First-principles data

r2SCAN with independent particles and HSE06's gap, where absorption reaches 1 per μm predicts that ScInS3 [Cmc21] (gap: HSE06, wavelength: 589, thickness: 500) (remark: by direct transitions alone, 0.26 eV above the indirect gap) has a photon energy at which absorption reaches 1 per μm of 3.05 eV. DFT (r2SCAN) predicts that BiAlB2O6 [R-3] has an energy of formation of -2.48 eV/atom. DFT (r2SCAN) predicts that Ga3Cu3Te4Se2 [C2] has a density of 5.82 g/cm³, an energy above competing phases of 17 meV/atom and a cohesive energy of 3.26 eV/atom. DFT (r2SCAN) gives CaMgTi2O6 [P42/nmc] a density of 4.05 g/cm³, an energy above competing phases of 35 meV/atom and a cohesive energy of 6.33 eV/atom. RPBE predicts that HgCuAgGeTe4 (110) [I-4] has an adsorption energy of CO by RPBE of -0.66 eV. hybrid DFT (HSE06) predicts that Ge2SiO6 [P42/mnm] has a net moment of 0.00 μB/atom. DFT (r2SCAN) gives V5GeSi2 (100) [I4/mcm] a work function of 4.14 eV. DFT (r2SCAN) gives the (210) surface of Pd5S8 [F-43m] a surface energy of 0.60 J/m2. DFT (r2SCAN) gives GaRhGe [P21/m] a density of 8.08 g/cm³, an energy above competing phases of 147 meV/atom and a states at Fermi level of 0.32 per eV per atom. DFT (r2SCAN) gives LiAsSe2 (110) [Cc] a surface energy of 0.18 J/m2. HSEsol gives In2GeTe4 [I-4] (nonmagnetic calculation) a calculated least direct gap of 0.87 eV and a density of 5.51 g/cm³. r2SCAN+rVV10 predicts that Ag2SnSe2S [Cmc21] has an energy of formation of -0.27 eV/atom. DFT (r2SCAN) gives TaTi4N4 [I4/m] (element: O) a mean binding energy of O in the voids of 3.65 eV and a swelling on filling with O of 2.5 %. DFT (r2SCAN) predicts that the (10-14) surface of NaBiS2 [R-3m] has an ionization energy of 4.99 eV. DFT (r2SCAN) gives SbPO4 [P21/m] an electronic permittivity by r2SCAN of 3.50. r2SCAN+rVV10 gives simonite (HgTlAs3S6) a shear modulus of 12 GPa and a Young's modulus of 30 GPa. r2SCAN+rVV10 gives SnCu2K2Te4 (100) [Fmm2] (remark: may be polar) a surface energy of 0.61 J/m2. r2SCAN+rVV10 gives In2Sr4N [I41/amd] an energy of formation of -0.67 eV/atom. DFT (r2SCAN) gives the (100) surface of Ni2Te3O8 [C2/c] a surface energy of 0.52 J/m2. DFT (r2SCAN) predicts that ordered Hf0.5Ti2.5N2 [C2/m] has a bulk modulus of 216 GPa. DFT (r2SCAN) predicts that CrB-type MnB has an energy of formation of -0.46 eV/atom. Experiment gives MnB (Pnma) a formation enthalpy of -75.31 kJ/mol (298 K). DFT (r2SCAN) predicts that the (0001) surface of CoNiSi4 [R-3m] has an adsorption energy of whole H2S in r2SCAN of -0.16 eV. DFT (r2SCAN) gives PtRh (10-11) [R-3m] a work function of 5.17 eV. DFT (r2SCAN) gives PdNiTe (100) [Pnma] (nonmagnetic calculation) a surface energy of 0.81 J/m2.